formula & symmetry & system & theory & remark & result \\
\hline
SiO2 on Si0.75Ge0.25(001) strained to Si & - & Si dangling bond (backed by two Si and one Ge, a centre of the Pb family) near the interface, 0.9 Å into the Si0.75Ge0.25 from interface 1, total charge -1, reaction: Si-H → bare Si + H in a nearby bond & r2SCAN & one path at one site in one model; the bonds that change differ from those named; the same calculation in HSE06 missed its lab check & energy of the transition state relative to the neutral passivated site alone and an electron at the conduction edge of Si0.75Ge0.25 2.65 eV \\
amorphous In-Ga-Zn oxide (In:Ga:Zn = 1:2:1) & - & O atom (bonded to 1 In, 2 Ga and 1 Zn; 3.56 Å from the defect) at interstitial H (charge +1; as a hydroxyl; nearest metals Ga at 2.3 Å, In at 2.6 Å, Ga at 2.8 Å, Ga at 2.8 Å and Ga at 2.9 Å) & HSE06 on r2SCAN geometries & such values missed their lab check; a learned potential made the glass & C_Q(¹⁷O) 3.28 MHz \\
clean Si(100)-p(2×2) (buckled dimers) + 10.2 Cl/nm² & - & one impact of a neutral 25 eV Kr atom, normal-incidence trajectory, lateral offset 1.55 Å from Cl (0.7 Å below top) and 1.81 Å from Cl (1.9 Å below top), T = 0 K, evaluated when the force on the projectile is greatest & PBEsol on r2SCAN geometries & not checked against measurements; one trajectory, not a mean & potential energy with respect to the substrate at rest and the projectile at infinite separation 4.24 eV \\
gas-phase ion-pair formation e⁻ + La(NH2)(OiPr)2 → La(NH2)(OiPr)⁺ + OiPr⁻ + e⁻ & - & - & ωB97M-V//ωB97X-D3(BJ) & not checked against measurements & thermodynamic threshold (T = 0 K) 7.76 eV \\
indium monophosphide & #216 & ordered substitutional alloy with Ga occupying 1/8 of the In sites, neutral In7GaP8 supercell, space group F-43m, uniaxial tension along [111], all other stress components relaxed & HSE06 on r2SCAN geometries & not checked against measurements; a rough estimate, from a coarse k-mesh; earlier instabilities weren't tested & ideal tensile strength estimated at the r2SCAN peak strain 12.0 GPa \\
reaction Sc(MeCp)3* + H* → Sc(MeCp)2* + MeCpH* on Sc/Si-terminated ScSi(010) (axes c < a < b) & - & MeCpH: 1-methylcyclopentadiene & harmonic transition-state theory on optB88-vdW//rev-vdW-DF2 & the same calculation in rev-vdW-DF2 missed its lab check on barriers; an adsorbed state has a lower form, perhaps behind a barrier; the saddle is only one stage's, and another may be higher; DFT didn't follow the whole path & log10 k_fwd (s⁻¹ per site, unit coverages) at 200 °C 0.6; log10 k_fwd (s⁻¹ per site, unit coverages) at 300 °C 2.8; log10 k_fwd (s⁻¹ per site, unit coverages) at 400 °C 4.3 \\
amorphous In-Ga-Zn oxide (In:Ga:Zn = 3:1:2) & - & O atom (neighbours Zn at 2.02 Å (which has 4 O), Zn at 2.02 Å (4 O), In at 2.08 Å (5 O), In at 2.10 Å (5 O); 2.67 Å from the defect) at an O vacancy (charge +2; the missing O was bonded to 4 In; nearest metals In at 2.0 Å, In at 2.3 Å, In at 2.4 Å, In at 2.4 Å and Ga at 3.3 Å), 1 eV broadening, energy scale calibrated to ZnO's measured peak & r2SCAN with half a core hole & such values missed their lab check; a learned potential made the glass; includes a lasting rearrangement of the glass & energy of the 5th of 5 peaks in the oxygen K-edge X-ray absorption spectrum 543.3 eV \\
bixbyite In2O3 & Ia-3 & Hg on In's site, charge 0, spin 1/2, on the In site with 6 O at a mean 2.19 Å, about C2 symmetry, nucleus: In with 6 O at 2.12 to 2.23 Å, 2.23 Å from the atom with the most spin, mean of 2 alike & HSE06 & the isotropic part lacks core polarization & Fermi contact hyperfine parameter a of ¹¹⁵In -62.2 MHz; ¹¹⁵In dipolar hyperfine coupling T (A∥ = A_iso + 2T) -0.61 MHz \\
unmodified cobalt (0001) & - & ordered monolayer of the alkyne C12H5F17 (R-C≡CH → RCC* + ½ H2, R = 1H,1H,2H,2H-perfluorodecyl), grafting density 2.72 molecules/nm², 1 per simulation cell & r2SCAN+rVV10 on rev-vdW-DF2 geometries & this kind of calculation missed its lab check; such changes were mostly too negative & work function shift ΔΦ on coating 0.26 eV \\
(0001)-oriented wurtzite-type Zn0.67Mg0.33O between Re(0001) electrodes at zero bias & - & 8 ML (cation planes), minority cation in zigzag chains, hcp Re strained in-plane to the film, single domain, plane index counted from the interface P points away from & r2SCAN+rVV10 & not checked against measurements; an interface reacted & out-of-plane polar cation–anion displacement in cation layer 7 0.62 angstrom; out-of-plane polar cation–anion displacement in cation layer 8 0.68 angstrom \\
hydrogen interstitial defect in amorphous In-Ga-Zn oxide of metal composition In:Ga:Zn = 1:3:6 & - & simulation cell of 154 atoms, sample ID 7 & HISS + transition-state theory with r2SCAN prefactors & a learned potential made the glass; the activation energy is too high, to judge by measurements & log₁₀(D / cm² s⁻¹) at 100 °C for E_F = E_CBM, including trapping at q = -1 -19.0; log₁₀(D / cm² s⁻¹) at 200 °C for E_F = E_CBM, including trapping at q = -1 -15.1; log₁₀(D / cm² s⁻¹) at 300 °C for E_F = E_CBM, including trapping at q = -1 -12.6; log₁₀(D / cm² s⁻¹) at 400 °C for E_F = E_CBM, including trapping at q = -1 -10.9 \\
titanium carbosilicide & #194 & Ge diffusing by the vacancy mechanism, Si-site substitutional–vacancy pair, vacancy also on the Si site & optB86b-vdW on r2SCAN geometries & the same calculation in r2SCAN missed its lab check; diffusion in real samples may be far faster & activation energy for diffusion including the vacancy formation energy relative to bulk silicon 3.03 eV \\
amorphous Ga-Zn-O with Ga:Zn = 5:1 & - & 12 non-hydroxyl O atoms (those within 4 Å of the defect) at interstitial H (charge +1; as a hydroxyl; nearest metals Ga at 2.4 Å, Ga at 2.5 Å, Ga at 2.9 Å, Ga at 3.1 Å and Zn at 3.3 Å) & r2SCAN & not checked against measurements; a learned potential made the glass; without the cell's charged background, about 0.2 eV higher per unit of positive charge & mean initial-state ΔE_B(O 1s) relative to the same atoms with no defect 0.12 eV \\
V & Im-3m & in tension along [100], other stresses relaxed & RPBE & not checked against measurements; in r2SCAN an instability sets in before the peak & engineering strain corresponding to the ideal tensile strength 17.5 % \\
hexagonal gallium mononitride & - & Au at the Ga position, defect charge -2, concentration 1e20 cm⁻³, carrier-phonon scattering not included & PBEsol (partly with r2SCAN force constants) + T-matrix and Boltzmann transport & the same calculation in r2SCAN missed its lab check on dopants that give free carriers; the defect's scattering is probably a little low; from a small supercell, whose images affect the defect strongly; rough, as an atom is too loosely held to be harmonic & mode-averaged phonon-defect scattering rate at 1 THz with only the interatomic force constants (IFCs) perturbed 0.23 ns⁻¹; mode-averaged phonon-defect scattering rate at 1.5 THz with only the interatomic force constants (IFCs) perturbed 3.6 ns⁻¹; mode-averaged phonon-defect scattering rate at 2 THz with only the interatomic force constants (IFCs) perturbed 24 ns⁻¹; mode-averaged phonon-defect scattering rate at 3 THz with only the interatomic force constants (IFCs) perturbed 75 ns⁻¹; mode-averaged phonon-defect scattering rate at 4 THz with only the interatomic force constants (IFCs) perturbed 98 ns⁻¹; mode-averaged phonon-defect scattering rate at 6 THz with only the interatomic force constants (IFCs) perturbed 82 ns⁻¹ \\
4H-SiC & P63mc & H on C's site, 4H polytype, quasi-cubic (k) C site, charge -1, H relaxed off the site, no free-carrier scattering, averaged over directions & r2SCAN + T-matrix and Boltzmann transport & this method missed its lab check on dopants that give free carriers; the defect's scattering is probably a little low; rough, as a distortion around the defect is nearly unstable & phonon thermal conductivity at 300 K and a defect density of 1 × 10¹⁷ cm⁻³ 425 W/mK; κ_L at 300 K with 1 × 10¹⁸ defects/cm³ 394 W/mK; phonon thermal conductivity at 300 K and a defect density of 1 × 10¹⁹ cm⁻³ 269 W/mK; phononic thermal conductivity at 300 K with 1 × 10²⁰ defects per cubic centimeter 103 W/mK \\
interstitial oxygen near the interface between amorphous Al2O3 and the underlying amorphous In3GaZn2O8 & - & depth 6.2 Å in a-In3GaZn2O8 from interface 2, q = +2: 1 In and 2 O neighbours, q = -2: 2 In and 1 Zn neighbours & HSE06 & one site in one model; not converged with the cell's size; this method missed its lab check & ε(+2/0) − E_VBM, a-In3GaZn2O8 1.07 eV; E_CBM(a-In3GaZn2O8) − ε(+2/0) 1.19 eV; ε(+2/0) − E_VBM, a-Al2O3 1.54 eV; E_CBM(a-Al2O3) − ε(+2/0) 3.90 eV \\
(110) surface of molybdenum with a 2×1 superstructure of oxygen in threefold hollows at half-monolayer coverage & - & surface Mo atom (bonded to O and 10 Mo, and to O of the adsorbate; 1.1 Å below the adsorbate-free surface's top heavy atom; one of 3 alike) beside reacted Ti(OiPr)4 (split into C9H21O3Ti (on Mo and O) and C3H7O (on Mo)), surface coverage 0.55 nm⁻² & PBEsol ΔSCF on r2SCAN+rVV10 geometries & its lab check passed, but had no case like this; other products may be lower & Mo 3d5/2 core-level binding energy relative to E_F (calibrated against one experimental peak) 228.16 eV; ΔBE(Mo 3d5/2) vs. the substrate peak 0.27 eV \\
a-InGaZnO4 cooled at a rate of 270 × 10¹² K/s & - & O atom (bonded to 1 In and 2 Ga; 2.63 Å from the defect) at interstitial H (charge +1; as a hydroxyl; nearest metals Ga at 2.4 Å, Zn at 2.5 Å, Ga at 3.2 Å, Ga at 3.3 Å and In at 3.4 Å) & LAK on r2SCAN geometries & such values missed their lab check; a learned potential made the glass & C_Q(¹⁷O) 4.22 MHz \\
unsupported ultrathin film of rutile-phase GeO2 (P42/mnm) consisting of 4 cation planes parallel to (110) & - & 2×1 slab, +1 O (as peroxide) per surface per 36 Å² cell & one-shot HSE06 on r2SCAN+rVV10 orbitals and geometries & not checked against measurements; the k-mesh can miss a band edge & two-surface average ionization energy (IE) 9.16 eV; E_vac − E_CBM averaged over both faces 5.82 eV; calculated E_gap (counting any surface states) 3.34 eV \\
aqueous cleavage of the Si-C bond of Si(OH)F2-CH2SiH3 (a cluster model of SiC or SiCO) by water (helped by ethylenediamine) & - & 3 additional explicit waters, etchant concentration 1 mol/L, associative mechanism, alternative to the lowest-energy path located & LC-ωPBE-D3(BJ)/SMD//B3LYP-D4 & this method missed its lab check & Gibbs free energy barrier at 25 °C (largest rise from the reactants or any preceding minimum) 136.6 kJ/mol \\
tungsten monocarbide & #187 & Sn interstitial migration & r2SCAN & - & Q_Bader(Sn), lowest-energy state -0.02 e; magnetic moment of the tin atom in the minimum-energy configuration 0 μB; ground-state relaxation volume 26.6 Å3; closest Sn-W contact in the lowest-energy structure 2.44 angstrom; closest Sn-C contact in the lowest-energy structure 2.81 angstrom \\
α-cristobalite SiO2(101) with 4.9 single silanols per nm² & - & surface O atom (bonded to H and Si, and to Ru of the adsorbate; 0.1 Å above the adsorbate-free surface's top heavy atom) beside the adsorbed product of the step O-Ru(EtCp)* + H2O + H2O → O-Ru(OH)* + EtCpH + H2O (earlier: Ru(EtCp)(dmpd) binds at O-H and loses dmpd as Hdmpd; dmpd = 2,4-dimethylpentadienyl), coverage 0.61 per nm² & r2SCAN on r2SCAN+rVV10 geometries & the product may have lower forms & atoms-in-molecules (AIM) charge on O in the ground state -1.42 e; atoms-in-molecules (AIM) charge on O with the core vacancy present and its charge counted -0.84 e \\
hexagonal lanthanum sesquioxide & - & complex of Ge at the La position and a vacant La site, charge -1, spin 1/2, about C1 symmetry, nucleus: O with 5 La at 2.59 to 2.88 Å and 3 O at 2.66 to 2.97 Å, with the most spin & DD-PBE0 on HSE06 geometries & this charge is never the stable one & isotropic part of the ¹⁷O hyperfine tensor -43.6 MHz; anisotropic part b of the ¹⁷O hyperfine interaction (A∥ = a_iso + 2b) -122 MHz; ¹⁷O nuclear quadrupole coupling e²Qq/h -14.7 MHz; spin-up minus spin-down electron count in the atom's Voronoi cell 0.834 electrons \\